First-principles data

r2SCAN+rVV10 gives C19H12ClN3O [P-1] an electron DOS mass mde of 5.7 mₑ, a NC (300 K) of 3.4e+20 cm^-3, a splitting between the lowest and second-lowest conduction bands of 0.02 eV, an effective hole mass of 2.6 mₑ, a density of states effective mass of holes of 2.8 mₑ and a Nv at room temperature of 1.2e+20 cm^-3.
r2SCAN+U predicts that F5 Fe1 Na1 O1 Rb2 [I4mm] has an electron DOS mass mde of 4.4 mₑ, a NC (300 K) of 2.3e+20 cm^-3, a splitting between the lowest CB and the next like-spin CB of 1.36 eV, an effective hole mass of 20 mₑ, a density of states effective mass of holes of 18 mₑ and a Nv at room temperature of 1.9e+21 cm^-3.
r2SCAN+rVV10 gives MgAl2Br8 [C2/c] an electron DOS mass mde of 0.38 mₑ, a NC (300 K) of 5.9e+18 cm^-3, a splitting between the lowest and second-lowest conduction bands of 0.83 eV, an effective hole mass of 5.2 mₑ, a density of states effective mass of holes of 9.1 mₑ and a Nv at room temperature of 6.9e+20 cm^-3.
DFT (r2SCAN) gives Co1 P1 S1 [Pmn21] an electron DOS mass mde of 1.4 mₑ, a NC (300 K) of 4.2e+19 cm^-3, a splitting between the lowest and second-lowest conduction bands of 0.00 eV, an effective hole mass of 0.43 mₑ, a density of states effective mass of holes of 0.68 mₑ and a Nv at room temperature of 1.4e+19 cm^-3.
DFT (r2SCAN) gives Ba1 La2 O4 [Cmcm] an electron DOS mass mde of 0.79 mₑ, a NC (300 K) of 1.8e+19 cm^-3, a splitting between the lowest and second-lowest conduction bands of 0.29 eV, an effective hole mass of 2.0 mₑ, a density of states effective mass of holes of 4.4 mₑ and a Nv at room temperature of 2.3e+20 cm^-3.
DFT (r2SCAN) predicts that F6 Si1 Sn1 [C2/c] has an electron DOS mass mde of 0.90 mₑ, a NC (300 K) of 2.1e+19 cm^-3, a splitting between the lowest and second-lowest conduction bands of 0.67 eV, an effective hole mass of 3.1 mₑ, a density of states effective mass of holes of 4.8 mₑ and a Nv at room temperature of 2.7e+20 cm^-3.
DFT (r2SCAN) predicts that AcCmV2O8 [I-4m2] has an electron DOS mass mde of 0.74 mₑ, a NC (300 K) of 1.6e+19 cm^-3, a splitting between the lowest CB and the next like-spin CB of 0.55 eV, a ΔE from CBM to opposite-spin CBM of 0.10 eV, an effective hole mass of 5.6 mₑ and a density of states effective mass of holes of 5.0 mₑ.
r2SCAN+U gives Co1 Li4 O6 Ru1 [C2] an electron DOS mass mde of 17 mₑ, a NC (300 K) of 1.8e+21 cm^-3, a splitting between the lowest CB and the next like-spin CB of 0.01 eV, an effective hole mass of 7.8 mₑ, a density of states effective mass of holes of 11 mₑ and a Nv at room temperature of 8.9e+20 cm^-3.
DFT (r2SCAN) predicts that NaAgTcCl6 [P-31c] has an electron DOS mass mde of 4.2 mₑ, a NC (300 K) of 2.2e+20 cm^-3, a splitting between the lowest CB and the next like-spin CB of 0.00 eV, an effective hole mass of 4.1 mₑ, a density of states effective mass of holes of 4.9 mₑ and a Nv at room temperature of 2.7e+20 cm^-3.
DFT (r2SCAN) gives F2 Np2 O5 Rb3 [I4/mmm] an electron DOS mass mde of 4.2 mₑ, a NC (300 K) of 2.2e+20 cm^-3, a splitting between the lowest CB and the next like-spin CB of 0.00 eV, a ΔE from CBM to opposite-spin CBM of 0.62 eV, an effective hole mass of 8.5 mₑ and a density of states effective mass of holes of 6.5 mₑ.
DFT (r2SCAN) gives Ca3 O8 P2 [P21/c] an electron DOS mass mde of 0.60 mₑ, a NC (300 K) of 1.2e+19 cm^-3, a splitting between the lowest and second-lowest conduction bands of 1.13 eV, an effective hole mass of 10 mₑ, a density of states effective mass of holes of 13 mₑ and a Nv at room temperature of 1.2e+21 cm^-3.
r2SCAN+rVV10 predicts that C16H22F4I2N2 [P-1] has an electron DOS mass mde of 3.0 mₑ, a NC (300 K) of 1.3e+20 cm^-3, a splitting between the lowest and second-lowest conduction bands of 0.11 eV, an effective hole mass of 4.5 mₑ, a density of states effective mass of holes of 6.2 mₑ and a Nv at room temperature of 3.9e+20 cm^-3.